DFT results

Crystal; Space group; Theory; Formation energy from the elements [eV atom⁻¹]
Cd4Mn2Se3Te3; #6; PBE; -0.43